First-principles data

crystal, symmetry, functional, V/N [Å^3/atom]
Hg4TeSO8, "P2, No. 3", rev-vdW-DF2, 18.3
ordered SnSe1.5Te0.5, "Pm, No. 6", HSE06+D3, 28.1
Hf3Pt2PdZnIn2, "Amm2, No. 38", r2SCAN, 18.4
CdHg4SeSTe3, Pm, r2SCAN, 32.3